Calculated properties

* transition state of the gas-phase ligand exchange MoO2(acac)2 + BCl3 → MoO2(acac)Cl + BCl2OC(CH3)(CHC(CH3)(O)), singlet path; acac: acetylacetonate: ωB97X-D3(BJ) breaking molybdenum–oxygen bond distance 2.15 angstrom, MBO of the breaking Mo–O bond 0.31, breaking boron–chlorine bond distance 2.71 angstrom, MBO of the breaking B–Cl bond 0.22, incipient Mo–Cl bond distance 2.46 angstrom, Mayer bond order of the developing molybdenum–chlorine bond 0.77